{"compound": "rhombohedral ordered Ga0.5Al1.5O3", "space_group": "R32", "system": "R32 configuration, 50% heteroatomic pairs", "method": "SCAN", "remark": "doubtful: it includes the strain energy of another functional's geometry", "energy relative to the R3 order [meV/atom]": 7.715}